DFT results

Compound, Symmetry, Case, Method, Remark, Result
GeNiPt, "Pm, No. 6", biaxially strained by -0.8% in the (010) plane, PBE, -, "density of states within about 0.4 eV of the Fermi level 0.306 states/eV per atom; energy relative to the unstrained cell 0.517 meV/atom; mean in-plane stress, positive in tension -0.756 GPa"
Ir₃O₈, "Cmmm, No. 65", -, LDA, -, density of states within about 0.4 eV of the Fermi level 0.669 states/eV per atom
La₂O₉Sn₃Sr, "P3̄m1, No. 164", -, PBEsol, -, density of states within about 0.4 eV of the Fermi level 0.425 states/eV per atom
CdCu₃S₄, "P3m1, No. 156", -, PBE+D3, -, density of states within about 0.4 eV of the Fermi level 0.674 states/eV per atom
AlC₂Nb₃, "P6₃/mmc, No. 194", -, PBE, -, density of states within about 0.4 eV of the Fermi level 0.286 states/eV per atom
AuO₂V, "R3̄m, No. 166", NM calculation, PBEsol, -, density of states within about 0.4 eV of the Fermi level 0.679 states/eV per atom
CrO₂Pd, "C2/m, No. 12", +3% axial strain in the [010] direction, r2SCAN, "doubtful: the average over energy may be far from the value at the Fermi level itself, and can even change the other way", density of states within about 0.4 eV of the Fermi level 0.173 states/eV per atom
ReSSe, "Imm2, No. 44", -, r2SCAN, -, density of states within about 0.4 eV of the Fermi level 0.411 states/eV per atom; spin polarisation near the Fermi level 29.16 %; largest spin moment on one atom 0.777 μB
Ta2NbWSe8, P2/m, -, PBE, -, density of states within about 0.4 eV of the Fermi level 0.632 states/eV per atom
N₄Ti₇Zr, "Amm2, No. 38", -2% axial strain in the [001] direction, r2SCAN, -, "density of states within about 0.4 eV of the Fermi level 0.470 states/eV per atom; energy relative to the unstrained cell 6.089 meV/atom; uniaxial stress, positive in tension -7.835 GPa"
As₂In₆PSb₃, "Cm, No. 8", biaxially strained by +1% in the (100) plane, optB88-vdW, -, density of states within about 0.4 eV of the Fermi level 0.443 states/eV per atom
Co4Cu3Al7, P3m1, -, PBEsol, -, density of states within about 0.4 eV of the Fermi level 0.657 states/eV per atom; spin polarisation near the Fermi level -30.35 %; largest spin moment on one atom 1.073 μB
Al₉Ni₂Pt, "P4/mmm, No. 123", -, LDA, -, density of states within about 0.4 eV of the Fermi level 0.433 states/eV per atom
C14 Al₂Hf, "P6₃/mmc, No. 194", "biaxially strained by +3% in the (0001) plane, cell otherwise fixed", SCAN, "doubtful: the average over energy may be far from the value at the Fermi level itself, and can even change the other way", density of states within about 0.4 eV of the Fermi level 0.372 states/eV per atom
Co₂KMg₉, "P6/mmm, No. 191", same cell size and shape as KCo₂In₉, PBEsol, -, density of states within about 0.4 eV of the Fermi level 0.681 states/eV per atom
rocksalt InN, "Fm3̄m, No. 225", -, PBEsol, doubtful, density of states within about 0.4 eV of the Fermi level 0.041 states/eV per atom
FeMnNiPt, "Pmmm, No. 47", -, LDA, -, density of states within about 0.4 eV of the Fermi level 1.122 states/eV per atom; largest spin moment on one atom 2.693 μB
Co₄Cu₃FeMn₄Ni₄, "I4mm, No. 107", at 10 gigapascals, r2SCAN, -, density of states within about 0.4 eV of the Fermi level 0.691 states/eV per atom; spin polarisation near the Fermi level -31.22 %; largest spin moment on one atom 3.239 μB
Ge₂HfO₈Ta, "C222, No. 21", -, LAK, -, density of states within about 0.4 eV of the Fermi level 0.165 states/eV per atom
MnFe2Ni9, P4/mmm, -, revPBE, -, density of states within about 0.4 eV of the Fermi level 0.788 states/eV per atom; spin polarisation near the Fermi level -35.87 %; largest spin moment on one atom 3.194 μB
HfZrAlN3, P3m1, on the lattice of HfZrCrN3, LDA, -, density of states within about 0.4 eV of the Fermi level 0.192 states/eV per atom
HfN₆Ta₃Zr₂, "Pmm2, No. 25", biaxially strained by -1% in the (010) plane, PBE, -, "density of states within about 0.4 eV of the Fermi level 0.367 states/eV per atom; energy relative to the unstrained cell 4.973 meV/atom; mean in-plane stress, positive in tension -7.083 GPa"
S₃Te₅W₄, "Pm, No. 6", -, vdW-DF-cx, -, density of states within about 0.4 eV of the Fermi level 0.285 states/eV per atom
GeSiTe₈Zr₂, "Pmmm, No. 47", -, revPBE, -, density of states within about 0.4 eV of the Fermi level 0.599 states/eV per atom